Ge₄Pd₃ (space group R3̄m), (101̄1) surface plane, slab: large | the study of adsorption in BEEF-vdW (on RPBE's structures) | BEEF-vdW ensemble uncertainty in the H adsorption energy 0.19 eV | σ(E_ads) of CO from the BEEF-vdW ensemble 0.14 eV | σ_BEEF-vdW(ΔE_ads(H) − ΔE_ads(CO)) 0.15 eV
face-centered cubic Rb, (111) surface plane | r²SCAN+rVV10 | surface energy σ 0.11 J m-2
KLuO2 (space group R-3m) | r²SCAN+rVV10 | shear elastic modulus 63 GPa | E 157 GPa
Cu₄LaSr (space group Pmmm) | DFT-r2SCAN | γ (most stable face and termination) 0.59 J m-2 | work function of the most stable termination of the lowest-energy surface 2.52 eV
Sc16AlGe15O56 (space group R-3m) | DFT-r2SCAN (remark: the magnetic order is undecided) | maximum local magnetic moment 0.02 Bohr magnetons | magnetization 0.01 T | magnitude of the spin polarization at the Fermi level 38 %
Sc2Ti2O7 (space group Fd-3m) | DFT-HSE06 | total magnetic moment per atom 0.00 μ_B/atom
Fe₂Ni₃ (space group I4/mmm) | DFT-r2SCAN | ΔEf -0.08 eV atom⁻¹
SnYZr (space group I4/mmm) | DFT-r2SCAN | theoretical density 6.27 g cm⁻³ | formation energy ΔEcp relative to the most competing phases 27 meV per atom | cohesive energy (E_coh) 5.04 eV atom⁻¹ | N(EF) 0.57 per eV per atom
MgBeSi2P4 (space group C2) | an optimally tuned hybrid | calculated bandgap energy 2.18 eV
S₃SbSc₄ (space group P6₃/mmc) | DFT-r2SCAN | shear elastic modulus 57 GPa | E 143 GPa
Hf₁₅O₃₂Ta (space group P1) | DFT-r2SCAN | calculated bandgap energy 0.57 eV
BiPbTl₂ (space group P4mm), (001) surface plane | DFT-PBEsol | surface energy σ 0.27 J m-2
CaHfS₃ (space group Pnma) | DFT-HSE06 | calculated bandgap energy 2.32 eV
kesterite Cu₂Se₄SnZn | DFT-HSE06 | calculated bandgap energy 0.88 eV [experimental value: band gap 1.05 eV (single crystal, electrolyte electroreflectance)]
CsGaS₂-mC16, gap: HSE06, wavelength: 589, thickness: 500 | DFT-r2SCAN | calculated Kane energy EP of the lowest direct interband transition 0.00 eV
Al₂₀Gd₁₁O₄₈Sb (space group F222), gap: HSE06, wavelength: 589, thickness: 500 | an independent-particle absorption spectrum (r²SCAN, shifted to HSE06's gap) | calculated absorption onset relative to the band gap 0.24 eV | refractive index at 589 nm 1.90 | birefringence at 589 nm 0.003
Nb3W(PO4)6 (space group R3) | DFT-r2SCAN | ΔEf -2.51 eV atom⁻¹
Au₅Pd₂Zn (space group Pbam), (201) surface plane | RPBE | Ead of H using RPBE -0.01 eV | Ead of S using RPBE -0.42 eV | RPBE adsorption energy of H relative to that of S 0.40 eV
AgCd₃GaS₅ (space group P1), (021) surface plane | r²SCAN+rVV10 (remark: a learned potential puts a cut that couldn't be used 0.07 J/m² lower) | electron affinity χ from a semilocal functional 4.70 eV | ionization potential (semilocal DFT) 6.14 eV
gamma-In₂Se₃ (space group P6₁) | DFT-HSE06 | calculated min. direct gap 2.02 eV | calculated energy gap including spin-orbit interaction 1.92 eV | theoretical density 5.12 g cm⁻³ | formation energy ΔEcp relative to the most competing phases -20 meV per atom [experimental value: band gap 2.0 eV (γ, approximate), band gap 1.81 eV (γ); In2Se3 (phase not stated): density 5.7 g/cm³]
C₅TaTi₅ (space group C2/m) | DFT-PBEsol | total magnetic moment per atom 0.00 μ_B/atom
Nb2CrB2 (space group P4/mbm) | DFT-PBEsol | shear elastic modulus 203 GPa | E 490 GPa
Co₃FeLa₄O₁₂ (space group P1̄) | r²SCAN+U | total magnetic moment per atom 0.45 μ_B/atom
CuTe₄V₂ (space group Pm) | r²SCAN+rVV10 | mean atomic volume 24.6 Å^3/atom
MgMn8Si10O30 (space group P1) | r²SCAN+U | shear elastic modulus 48 GPa | E 125 GPa
Mg8MnSc15O32 (space group C2/m) | PBE0 | theoretical density 3.60 g cm⁻³ | formation energy ΔEcp relative to the most competing phases 41 meV per atom
H₂NTi₈ (space group P3̄m1) | DFT-r2SCAN | {0001} Wulff area fraction 12.9 %
Co₆FeSi₃ (space group P2₁/m) | DFT-r2SCAN | total magnetic moment per atom 1.01 μ_B/atom
Ga₃Nb₂Ti₃ (space group P6₃/mcm), (112̄2) surface plane | DFT-r2SCAN | work function φ 3.96 eV
ordered ZnTe₀.₅Se₀.₅ (space group I4̄2d) | HSE06+D3 | mean atomic volume 24.7 Å^3/atom
HfK₄Te₄ (space group P4₂/nmc), (110) surface plane | r²SCAN+rVV10 | ionisation energy 4.42 eV
MoTcTi (space group Cmcm) | r²SCAN+rVV10 | total magnetic moment per atom 0.00 μ_B/atom